Computed values

rev-vdW-DF2 predicts that the HCOOH/Rh(211) adsorption system has an adsorption-induced change in zero-point energy of 0.01 eV, a net Bader charge of the adsorbate of -0.01 e, a work-function difference between the surface with and without the adsorbate, one adsorbate per 1.07 nm² of -0.57 eV and a highest harmonic wavenumber of the adsorbate of 3014 cm⁻¹. rev-vdW-DF2 predicts that Al(C$_2$H$_5$)I$_2$ adsorbed on the Al/Sc-terminated Al$_3$Sc(111) surface (remark: some starts fell apart, so it may be short-lived) has an adsorption-induced change in zero-point energy of -0.01 eV, a net Bader charge of the adsorbate of -0.82 e, a work-function difference between the surface with and without the adsorbate, one adsorbate per 1.16 nm² of -0.01 eV and a highest harmonic wavenumber of the adsorbate of 2980 cm⁻¹. rev-vdW-DF2 predicts that the Ta(N(CH$_3$)$_2$)5 surface species on the Al-terminated (110) face of Al$_3$Ta has an adsorption-induced change in zero-point energy of 0.01 eV, a net Bader charge of the adsorbate of -0.10 e, a work-function difference between the surface with and without the adsorbate, one adsorbate per 1.86 nm² of -0.45 eV and a highest harmonic wavenumber of the adsorbate of 3044 cm⁻¹. rev-vdW-DF2 gives SiH2F2 adsorbed on Mo/Si-terminated tetragonal MoSi2(110) an adsorption-induced change in zero-point energy of -0.07 eV, a net Bader charge of the adsorbate of -0.54 e, a work-function difference between the surface with and without the adsorbate, one adsorbate per 1.25 nm² of 0.61 eV and a highest harmonic wavenumber of the adsorbate of 1559 cm⁻¹. rev-vdW-DF2 gives SiBr3N(CH3)2 adsorbed on Si-terminated C54-TiSi2(111) an adsorption-induced change in zero-point energy of 0.02 eV, a net Bader charge of the adsorbate of -0.01 e, a work-function difference between the surface with and without the adsorbate, one adsorbate per 1.36 nm² of -0.31 eV and a highest harmonic wavenumber of the adsorbate of 3029 cm⁻¹. rev-vdW-DF2 predicts that atomic I adsorbed on Ni(111) has an adsorption-induced change in zero-point energy of 0.01 eV, a net Bader charge of the adsorbate of -0.14 e, a work-function difference between the surface with and without the adsorbate, one adsorbate per 0.85 nm² of -0.34 eV and a highest harmonic wavenumber of the adsorbate of 124 cm⁻¹. rev-vdW-DF2 gives CpH adsorbed on Ru/Si-terminated CsCl-type RuSi(110) an adsorption-induced change in zero-point energy of 0.05 eV, a net Bader charge of the adsorbate of -0.23 e, a work-function difference between the surface with and without the adsorbate, one adsorbate per 0.97 nm² of -0.89 eV and a highest harmonic wavenumber of the adsorbate of 3101 cm⁻¹. rev-vdW-DF2 gives Al(CH$_3$)ClF adsorbed on the Al/Rh-terminated RhAl(110) surface (remark: some starts fell apart, so it may be short-lived) an adsorption-induced change in zero-point energy of 0.01 eV, a net Bader charge of the adsorbate of -0.14 e, a work-function difference between the surface with and without the adsorbate, one adsorbate per 1.01 nm² of 0.11 eV and a highest harmonic wavenumber of the adsorbate of 3015 cm⁻¹. rev-vdW-DF2 predicts that AlI3 adsorbed on Al/Ir-terminated IrAl(110) has an adsorption-induced change in zero-point energy of 0.01 eV, a net Bader charge of the adsorbate of 0.40 e, a work-function difference between the surface with and without the adsorbate, one adsorbate per 1.02 nm² of 0.05 eV and a highest harmonic wavenumber of the adsorbate of 411 cm⁻¹. rev-vdW-DF2 predicts that the cyclic surface species cyclo[C(CH$_2$CH$_3$)(SiCl$_3$)CHCHCHCH] on the mixed nickel/silicon-terminated NiSi(111) face has an adsorption-induced change in zero-point energy of 0 eV, a net Bader charge of the adsorbate of -1.88 e, a work-function difference between the surface with and without the adsorbate, one adsorbate per 1.54 nm² of 0.07 eV and a highest harmonic wavenumber of the adsorbate of 3015 cm⁻¹. rev-vdW-DF2 gives the SiCl$_4$/Cu(111) adsorption system an adsorption-induced change in zero-point energy of 0.02 eV, a net Bader charge of the adsorbate of -0.04 e, a work-function difference between the surface with and without the adsorbate, one adsorbate per 0.9 nm² of -0.34 eV and a highest harmonic wavenumber of the adsorbate of 594 cm⁻¹. rev-vdW-DF2 predicts that CH$_3$F on Al-terminated θ-CuAl$_2$(001) has an adsorption-induced change in zero-point energy of 0.02 eV, a net Bader charge of the adsorbate of -0.10 e, a work-function difference between the surface with and without the adsorbate, one adsorbate per 1.46 nm² of -0.46 eV and a highest harmonic wavenumber of the adsorbate of 3074 cm⁻¹. rev-vdW-DF2 gives N2H4 adsorbed on Mo(321) an adsorption-induced change in zero-point energy of 0.06 eV, a net Bader charge of the adsorbate of 0.03 e, a work-function difference between the surface with and without the adsorbate, one adsorbate per 1.11 nm² of -1.11 eV and a highest harmonic wavenumber of the adsorbate of 3391 cm⁻¹. rev-vdW-DF2 predicts that adsorbed Al(CH$_3$)Br$_2$ on the Al-terminated γ-TiAl(110) surface (remark: some starts fell apart, so it may be short-lived) has an adsorption-induced change in zero-point energy of 0 eV, a net Bader charge of the adsorbate of -1.05 e, a work-function difference between the surface with and without the adsorbate, one adsorbate per 1.37 nm² of 0.44 eV and a highest harmonic wavenumber of the adsorbate of 3008 cm⁻¹. rev-vdW-DF2 gives Al(CH$_3$)F$_2$ adsorbed on the Al/Ni-terminated NiAl(110) surface an adsorption-induced change in zero-point energy of 0.02 eV, a net Bader charge of the adsorbate of -0.35 e, a work-function difference between the surface with and without the adsorbate, one adsorbate per 0.94 nm² of -0.06 eV and a highest harmonic wavenumber of the adsorbate of 3015 cm⁻¹. rev-vdW-DF2 predicts that the CO/Ir(111) adsorption system has an adsorption-induced change in zero-point energy of 0.09 eV, a net Bader charge of the adsorbate of -0.11 e, a work-function difference between the surface with and without the adsorbate, one adsorbate per 1.03 nm² of 0.06 eV and a highest harmonic wavenumber of the adsorbate of 2010 cm⁻¹.